First-principles data

Task: estimate the rVV10 result for Po3Se2S4 (P1).
Answer: effective mass of electrons 0.20 mₑ

Task: estimate the r2SCAN+D3(BJ) result for K2SiF2Cl4 (C2/m).
Answer: effective mass of electrons 0.63 mₑ

Q: What does optB86b-vdW give for Mg3Al2Se6 (R3)?
A: The effective mass of electrons is 0.23 mₑ.

Task: estimate the HSEsol result for AgCuMgSiTe4 (I-4).
Answer: effective mass of electrons 0.16 mₑ

Q: What does mBJ give for ordered Mg0.25Hg0.75S (I-42m)?
A: The effective mass of electrons is 0.20 mₑ.

Task: estimate the AK13 result for MgPbSn2Te4 (P2/m) (remark: doubtful).
Answer: effective mass of electrons 0.26 mₑ

Q: What does PBEsol give for Cs2ZnF4 (I4/mmm)?
A: The effective mass of electrons is 0.45 mₑ.

Task: estimate the SOGGA result for Rb2SCl4IBr (I4mm).
Answer: effective mass of electrons 0.41 mₑ

Task: estimate the PBEsol result for Al4BP5 (I-4m2).
Answer: effective mass of electrons 0.37 mₑ

Task: estimate the TASK result for Sr3HgF8 (Pm-3m).
Answer: effective mass of electrons 1.08 mₑ

Q: What does r²SCAN give for SrBeSbH (P3m1)?
A: The effective mass of electrons is 0.48 mₑ.

Task: estimate the LDA+U result for BeAuVO4 (I-4).
Answer: effective mass of electrons 1.14 mₑ

Task: estimate the PBEsol result for CaPb2MoO6 (C2/m).
Answer: effective mass of electrons 0.78 mₑ

Task: estimate the HISS result for MgSn4SeTe4 (I4mm) (remark: doubtful: the gap is so narrow that the bands may be inverted).
Answer: effective mass of electrons 0.39 mₑ

Task: estimate the PBEsol result for In3GaAl2As6 (P-4m2).
Answer: effective mass of electrons 0.03 mₑ

Q: What does LDA+U give for ScGaCu2O4 (P-3m1) (1 + 1 superlattice)?
A: The effective mass of electrons is 0.44 mₑ.